DFT results

am-Al₂O₃ with a surface F concentration of 7.2 at./nm², C atom (bonded to 3 H, and to Al of the surface) of intact adsorbed AlMe3, coverage 0.90 × 10¹⁴ cm⁻² by r2SCAN ΔSCF on r2SCAN+rVV10 geometries (remark: not checked against measurements; one small patch, and a learned potential made the glass; the surface is metastable, as it has a lower form; partly dissociated, with a bond stretched by over 18%; at best metastable, as a reacted form is lower; a bond of the surface opens) -> core-level C 1s binding-energy shift (relative to C bonded to 3 H and Al in gaseous AlMe3) 1.09 eV, initial-state part of the C 1s shift (relative to C bonded to 3 H and Al in gaseous AlMe3) 2.10 eV, final-state (screening) part of the C 1s shift (relative to C bonded to 3 H and Al in gaseous AlMe3) -1.01 eV
O-precovered Ru(0001) (0.25 ML, hcp sites, 2×2), C atom (bonded to 2 H and 2 C; one of 2 alike) of intact adsorbed (benzene)(1,3-cyclohexadiene)ruthenium, coverage 0.99 × 10¹⁴ cm⁻² by r2SCAN ΔSCF on r2SCAN+rVV10 geometries (remark: not checked against measurements; the hole is probably overscreened in this small cell) -> core-level C 1s binding-energy shift (relative to C bonded to 2 H and 2 C in gaseous Ru(C6H6)(chd), after adding the adsorbate-free surface's work function) -0.23 eV, final-state (screening) part of the C 1s shift (relative to C bonded to 2 H and 2 C in gaseous Ru(C6H6)(chd), after adding the adsorbate-free surface's work function) -1.48 eV
bare Cu(111), C atom (bonded to 3 H and C; one of 2 alike) of intact adsorbed acetone, coverage 1.14 per nm² by RPBE ΔSCF on r2SCAN+rVV10 geometries (remark: not checked against measurements) -> core-level C 1s binding-energy shift (relative to C bonded to 3 H and C in gaseous acetone, after adding the adsorbate-free surface's work function) -1.26 eV
adsorbate-free Si(100) with buckled Si-Si dimers in a p(2×2) arrangement, C atom (bonded to O and S, and to Si of the surface) of intact adsorbed COS, coverage 0.85 × 10¹⁴ cm⁻² by r2SCAN ΔSCF on r2SCAN+rVV10 geometries (remark: not checked against measurements; partly dissociated, with a bond stretched by over 18%; less sure, as electrons probably drifted into a level that the hole pulls down) -> core-level C 1s binding-energy shift (relative to C bonded to O and S in gaseous COS) -4.03 eV, final-state (screening) part of the C 1s shift (relative to C bonded to O and S in gaseous COS) -3.12 eV
clean Mo(110), C atom (in CH3; bonded to 3 H, and to 3 Mo of the surface) of reacted AlMe2(OiPr) (split into C4H10AlO (on Mo) and CH3 (on Mo)), coverage 0.89 × 10¹⁴ cm⁻² by r2SCAN ΔSCF on r2SCAN+rVV10 geometries (remark: not checked against measurements; other products may be lower) -> core-level C 1s binding-energy shift (relative to C bonded to 3 H and Al in gaseous AlMe2(OiPr), after adding the adsorbate-free surface's work function) -0.64 eV, initial-state part of the C 1s shift (relative to C bonded to 3 H and Al in gaseous AlMe2(OiPr), after adding the adsorbate-free surface's work function) 2.56 eV, final-state (screening) part of the C 1s shift (relative to C bonded to 3 H and Al in gaseous AlMe2(OiPr), after adding the adsorbate-free surface's work function) -3.20 eV
clean W(110), C atom (bonded to 2 O and C, and to W of the surface) of intact adsorbed acetic acid, coverage 0.88 × 10¹⁴ cm⁻² by RPBE ΔSCF on r2SCAN+rVV10 geometries (remark: not checked against measurements; at best metastable, as a reacted form is lower) -> core-level C 1s binding-energy shift (relative to C bonded to 2 O and C in gaseous AcOH, after adding the adsorbate-free surface's work function) -3.79 eV
Ge(100)-(2×1), with one SH and one H on each dimer, and every SH on the same side of the row, C atom (in C3H9Si; bonded to 3 H and Si; one of 3 alike) of the adsorbed product of the step S-H* + SiMe3(NMe2) → S-SiMe3* + HNMe2, coverage 0.78 per nm² by HSE06 ΔSCF on r2SCAN+rVV10 geometries (remark: not checked against measurements; the product may have lower forms) -> core-level C 1s binding-energy shift (relative to C bonded to 3 H and Si in gaseous SiMe3(NMe2)) -0.79 eV
bare Rh(111), C atom (bonded to H, O and 2 C) of intact adsorbed AlMe2(OiPr), coverage 1.01 per nm² by RPBE ΔSCF on r2SCAN+rVV10 geometries (remark: not checked against measurements; partly dissociated, with a bond stretched by over 18%; at best metastable, as a reacted form is lower) -> core-level C 1s binding-energy shift (relative to C bonded to H, O and 2 C in gaseous AlMe2(OiPr), after adding the adsorbate-free surface's work function) -0.93 eV